Simulation summary

Cd2 Hg2 Mg1 S5 (space group R3m, rhombohedral), at 6 GPa by PBEsol => calculated minimum direct band gap 0.535 eV